Computed values

Within r2SCAN meta-GGA, Pd₃AgAu₃ (P6₃/m) is found to have an average atomic basin volume of palladium from Bader analysis of 15.7 Å^3, an average atomic basin volume of silver from Bader analysis of 15.2 Å^3 and an average atomic basin volume of gold from Bader analysis of 17.4 Å^3.
Ca₂Ga₂SiO₆(OH)₂ (I4̄2m) was studied in r2SCAN meta-GGA, where its average atomic basin volume of calcium from Bader analysis equals 11.9 Å^3, its average atomic basin volume of gallium from Bader analysis equals 8.9 Å^3, its average atomic basin volume of hydrogen from Bader analysis equals 2.2 Å^3, its average atomic basin volume of silicon from Bader analysis equals 2.8 Å^3 and its average atomic basin volume of oxygen from Bader analysis equals 16.1 Å^3.
Within r²SCAN+U, TlPb₂PuCl₈ (P2/m) is found to have an average atomic basin volume of thallium from Bader analysis of 32.3 Å^3, an average atomic basin volume of lead from Bader analysis of 25.4 Å^3, an average atomic basin volume of plutonium from Bader analysis of 20.8 Å^3 and an average atomic basin volume of chlorine from Bader analysis of 35.1 Å^3.
CrV3S8 (P-6m2) was studied in r²SCAN+rVV10, where its average atomic basin volume of chromium from Bader analysis equals 8.9 Å^3, its average atomic basin volume of vanadium from Bader analysis equals 8.7 Å^3 and its average atomic basin volume of sulfur from Bader analysis equals 21.5 Å^3.
Within r2SCAN meta-GGA, NaCl-type gadolinium phosphide is found to have an average atomic basin volume of gadolinium from Bader analysis of 17.3 Å^3 and an average atomic basin volume of phosphorus from Bader analysis of 30.1 Å^3.
Within r2SCAN meta-GGA, PdPt₃Zn (P2₁/m) is found to have an average atomic basin volume of palladium from Bader analysis of 14.6 Å^3, an average atomic basin volume of platinum from Bader analysis of 16.5 Å^3 and an average atomic basin volume of zinc from Bader analysis of 10.6 Å^3.
C₈H₁₂N₂O₆ (P2₁/c) was studied in r²SCAN+rVV10, where its average atomic basin volume of carbon from Bader analysis equals 7.1 Å^3, its average atomic basin volume of hydrogen from Bader analysis equals 5.5 Å^3, its average atomic basin volume of oxygen from Bader analysis equals 16.9 Å^3 and its average atomic basin volume of nitrogen from Bader analysis equals 13.2 Å^3.
TlCdZrF₇ (Cmcm) was studied in r2SCAN meta-GGA, where its average atomic basin volume of thallium from Bader analysis equals 31.0 Å^3, its average atomic basin volume of cadmium from Bader analysis equals 13.6 Å^3, its average atomic basin volume of zirconium from Bader analysis equals 9.5 Å^3 and its average atomic basin volume of fluorine from Bader analysis equals 15.0 Å^3.
BaPd2SnS4 (I-42m) was studied in r2SCAN meta-GGA, where its average atomic basin volume of barium from Bader analysis equals 24.8 Å^3, its average atomic basin volume of palladium from Bader analysis equals 21.8 Å^3, its average atomic basin volume of tin from Bader analysis equals 18.4 Å^3 and its average atomic basin volume of sulfur from Bader analysis equals 24.1 Å^3.
Within r2SCAN meta-GGA, NaLi₃SiO₄ (I4₁/a) is found to have an average atomic basin volume of sodium from Bader analysis of 8.6 Å^3, an average atomic basin volume of lithium from Bader analysis of 3.0 Å^3, an average atomic basin volume of silicon from Bader analysis of 2.8 Å^3 and an average atomic basin volume of oxygen from Bader analysis of 17.6 Å^3.
ScMn6As4 (P-6m2) was studied in r2SCAN meta-GGA, where its average atomic basin volume of scandium from Bader analysis equals 11.8 Å^3, its average atomic basin volume of manganese from Bader analysis equals 12.7 Å^3 and its average atomic basin volume of arsenic from Bader analysis equals 22.6 Å^3.
Within r2SCAN meta-GGA, InNb₂S₄ (Imm2) is found to have an average atomic basin volume of indium from Bader analysis of 28.2 Å^3, an average atomic basin volume of niobium from Bader analysis of 13.0 Å^3 and an average atomic basin volume of sulfur from Bader analysis of 24.2 Å^3.
Within r2SCAN meta-GGA, MgAu₅Ge (P4/mmm) is found to have an average atomic basin volume of magnesium from Bader analysis of 5.7 Å^3, an average atomic basin volume of gold from Bader analysis of 21.7 Å^3 and an average atomic basin volume of germanium from Bader analysis of 13.9 Å^3.
Nb4NiAs (P4/mcc) was studied in r2SCAN meta-GGA, where its average atomic basin volume of niobium from Bader analysis equals 16.4 Å^3, its average atomic basin volume of nickel from Bader analysis equals 14.5 Å^3 and its average atomic basin volume of arsenic from Bader analysis equals 17.8 Å^3.
Ba5Au2In (I4/mcm) was studied in r2SCAN meta-GGA, where its average atomic basin volume of barium from Bader analysis equals 35.4 Å^3, its average atomic basin volume of gold from Bader analysis equals 40.8 Å^3 and its average atomic basin volume of indium from Bader analysis equals 63.4 Å^3.
TlBiPa2O8 (I-4) was studied in r2SCAN meta-GGA, where its average atomic basin volume of thallium from Bader analysis equals 15.4 Å^3, its average atomic basin volume of bismuth from Bader analysis equals 16.3 Å^3, its average atomic basin volume of protactinium from Bader analysis equals 15.2 Å^3 and its average atomic basin volume of oxygen from Bader analysis equals 12.6 Å^3.
Ru2Pt3 (R-3m) was studied in r2SCAN meta-GGA, where its average atomic basin volume of ruthenium from Bader analysis equals 13.4 Å^3 and its average atomic basin volume of platinum from Bader analysis equals 15.4 Å^3.
Within r2SCAN meta-GGA, SrMgAgZn2 (Imm2) is found to have an average atomic basin volume of strontium from Bader analysis of 20.2 Å^3, an average atomic basin volume of magnesium from Bader analysis of 8.5 Å^3, an average atomic basin volume of silver from Bader analysis of 31.6 Å^3 and an average atomic basin volume of zinc from Bader analysis of 25.8 Å^3.
Within r2SCAN meta-GGA, K₃PdH₃ (P4₂/mnm) is found to have an average atomic basin volume of potassium from Bader analysis of 22.8 Å^3, an average atomic basin volume of palladium from Bader analysis of 38.8 Å^3 and an average atomic basin volume of hydrogen from Bader analysis of 13.7 Å^3.
Within r2SCAN meta-GGA, Ag₂Zn₈Al₃ (P2/m) is found to have an average atomic basin volume of silver from Bader analysis of 18.8 Å^3, an average atomic basin volume of zinc from Bader analysis of 16.2 Å^3 and an average atomic basin volume of aluminum from Bader analysis of 13.3 Å^3.
CaYAu₂ (P4/mmm) was studied in r2SCAN meta-GGA, where its average atomic basin volume of calcium from Bader analysis equals 13.3 Å^3, its average atomic basin volume of yttrium from Bader analysis equals 15.9 Å^3 and its average atomic basin volume of gold from Bader analysis equals 31.5 Å^3.
Within r²SCAN+rVV10, C₁₈H₁₅Br₂NO₂ (Pc) is found to have an average atomic basin volume of carbon from Bader analysis of 10.1 Å^3, an average atomic basin volume of hydrogen from Bader analysis of 6.4 Å^3, an average atomic basin volume of oxygen from Bader analysis of 16.5 Å^3, an average atomic basin volume of nitrogen from Bader analysis of 12.9 Å^3 and an average atomic basin volume of bromine from Bader analysis of 37.6 Å^3.
Mg₂HfRh₃ (P4/mmm) was studied in r2SCAN meta-GGA, where its average atomic basin volume of magnesium from Bader analysis equals 5.3 Å^3, its average atomic basin volume of hafnium from Bader analysis equals 12.4 Å^3 and its average atomic basin volume of rhodium from Bader analysis equals 23.6 Å^3.
Ba₃WO₅Cl₂ (Cmcm) was studied in r2SCAN meta-GGA, where its average atomic basin volume of barium from Bader analysis equals 25.7 Å^3, its average atomic basin volume of tungsten from Bader analysis equals 10.0 Å^3, its average atomic basin volume of oxygen from Bader analysis equals 15.8 Å^3 and its average atomic basin volume of chlorine from Bader analysis equals 32.7 Å^3.